Compound, System, Theory, Remark, Result
gaseous Ir(EtCp)(C2H4)⁺, "doublet, cation of: (ethylcyclopentadienyl)(ethylene)iridium", ωB97X-D3(BJ), -, shortest center-to-ligand Ir-C distance 2.100 Å; maximum Ir–C distance (central atom to ligand) 2.247 Å; C2H4-Ir-EtCp angle 144 degrees
gaseous Ir(MeCp), name: (methylcyclopentadienyl)iridium, ωB97X-D3(BJ), -, shortest center-to-ligand Ir-C distance 2.114 Å; maximum Ir–C distance (central atom to ligand) 2.337 Å
gaseous IrCp(C2Me2)⁺, "doublet, cation of: (2-butyne)(cyclopentadienyl)iridium", ωB97X-D3(BJ), -, shortest center-to-ligand Ir-C distance 1.961 Å; maximum Ir–C distance (central atom to ligand) 2.254 Å; C2Me2-Ir-Cp angle 157 degrees
gaseous IrCl(CO)3, -, PBE0-D3(BJ), -, "shortest Ir-C coordination bond length, central Ir to ligand C 1.850 Å; r_max(Ir–C) between the central atom and its ligands 1.928 Å; iridium-chlorine bond length (central atom to ligand atom) 2.315 Å; IAO charge on the central Ir 0.42 e; Bader charge of the central Ir atom 0.68 e"
gaseous Ir(C5Me5)(C2H4)⁺, "doublet, cation of: (ethylene)(pentamethylcyclopentadienyl)iridium", ωB97X-D3(BJ), -, shortest center-to-ligand Ir-C distance 2.100 Å; maximum Ir–C distance (central atom to ligand) 2.219 Å; C2H4-Ir-C5Me5 angle 148 degrees
gaseous Ir(C5Me5)(cod), "cod: 1,5-cyclooctadiene", PBE0-D3(BJ), -, "r_min(Ir–C), centre to ligand 2.091 Å; largest Ir-C separation between central Ir and a ligand C 2.261 Å; intrinsic atomic orbital charge on the central Ir 0.83 e; QTAIM charge on the central Ir 0.56 e"
gaseous IrMe(CO)4⁻, "doublet, anion of: tetracarbonyl(methyl)iridium", ωB97X-D3(BJ), -, shortest center-to-ligand Ir-C distance 1.909 Å; maximum Ir–C distance (central atom to ligand) 2.192 Å; min ∠C-Ir-C 87 °; widest angle at iridium between two Ir–C bonds 179 °
gaseous IrCp(NMe3)⁻, "doublet, rearranged, anion of: (cyclopentadienyl)(trimethylamine)iridium", ωB97X-D3(BJ), -, minimum internuclear distance r_min(Ir–C) 2.172 Å; R_Ir–N 2.155 Å
gaseous IrCp(CO)⁺, "doublet, cation of: carbonyl(cyclopentadienyl)iridium", ωB97X-D3(BJ), -, shortest center-to-ligand Ir-C distance 1.926 Å; maximum Ir–C distance (central atom to ligand) 2.243 Å; C–Ir–Cp bond angle 133 °
gaseous IrCp(NH3)⁺, "doublet, cation of: ammine(cyclopentadienyl)iridium", ωB97X-D3(BJ), -, shortest center-to-ligand Ir-C distance 2.090 Å; maximum Ir–C distance (central atom to ligand) 2.234 Å; R_Ir–N 2.135 Å; Cp(centroid)–Ir–N angle 143 °
gaseous Ir(MeCp)(C2H4)2, name: bis(ethylene)(methylcyclopentadienyl)iridium, ωB97X-D3(BJ), -, shortest center-to-ligand Ir-C distance 2.102 Å; maximum Ir–C distance (central atom to ligand) 2.270 Å; C2H4-Ir-C2H4 angle 95 degrees; smallest C2H4-Ir-MeCp angle 132 degrees; largest C2H4-Ir-MeCp angle 133 degrees
gaseous IrCp(CO)(PH3)⁻, "doublet, anion of: carbonyl(cyclopentadienyl)(phosphine)iridium", ωB97X-D3(BJ), the ion is at best metastable, shortest center-to-ligand Ir-C distance 1.825 Å; maximum Ir–C distance (central atom to ligand) 2.869 Å; R_Ir–P 2.179 Å; C–Ir–Cp bond angle 137 °; angle subtended at Ir by C and P 94 °; Cp(centroid)–Ir–P angle 129 °
gaseous Ir(MeCp)(cod)⁻, "doublet, anion of: (1,5-cyclooctadiene)(methylcyclopentadienyl)iridium", ωB97X-D3(BJ), the ion is at best metastable, shortest center-to-ligand Ir-C distance 2.094 Å; maximum Ir–C distance (central atom to ligand) 2.848 Å; MeCp-Ir-cod angle 176 degrees
gaseous IrCp(CO)(NH3), -, PBE0-D3(BJ), -, "r_min(Ir–C), centre to ligand 1.806 Å; largest Ir-C separation between central Ir and a ligand C 2.306 Å; d_Ir-N (central atom-ligand bond) 2.123 Å; intrinsic atomic orbital charge on the central Ir 0.51 e; QTAIM charge on the central Ir 0.45 e"
gaseous IrCp(C2Me2)(CO)⁺, "doublet, cation of: (2-butyne)(carbonyl)(cyclopentadienyl)iridium", ωB97X-D3(BJ), -, shortest center-to-ligand Ir-C distance 1.907 Å; maximum Ir–C distance (central atom to ligand) 2.264 Å; C-Ir-C2Me2 angle 97 degrees; C–Ir–Cp bond angle 127 °; C2Me2-Ir-Cp angle 136 degrees
gaseous Ir(cod), "name: (1,5-cyclooctadiene)iridium", ωB97X-D3(BJ), -, shortest center-to-ligand Ir-C distance 2.078 Å; maximum Ir–C distance (central atom to ligand) 2.086 Å
gaseous IrCp(CO)(PF3)⁺, "doublet, cation of: carbonyl(cyclopentadienyl)(trifluorophosphine)iridium", ωB97X-D3(BJ), -, shortest center-to-ligand Ir-C distance 1.923 Å; maximum Ir–C distance (central atom to ligand) 2.258 Å; R_Ir–P 2.214 Å; C–Ir–Cp bond angle 131 °; angle subtended at Ir by C and P 94 °; Cp(centroid)–Ir–P angle 129 °
gaseous IrCp(PH3)⁺, "doublet, cation of: (cyclopentadienyl)(phosphine)iridium", ωB97X-D3(BJ), -, shortest center-to-ligand Ir-C distance 2.118 Å; maximum Ir–C distance (central atom to ligand) 2.243 Å; R_Ir–P 2.285 Å; Cp(centroid)–Ir–P angle 134 °
gaseous IrCp(NCMe)⁻, "doublet, anion of: (acetonitrile)(cyclopentadienyl)iridium", ωB97X-D3(BJ), -, shortest center-to-ligand Ir-C distance 2.251 Å; maximum Ir–C distance (central atom to ligand) 2.271 Å; R_Ir–N 1.815 Å; Cp(centroid)–Ir–N angle 178 °
gaseous IrCp(PH3), name: (cyclopentadienyl)(phosphine)iridium, ωB97X-D3(BJ), -, shortest center-to-ligand Ir-C distance 2.223 Å; maximum Ir–C distance (central atom to ligand) 2.280 Å; R_Ir–P 2.215 Å; Cp(centroid)–Ir–P angle 140 °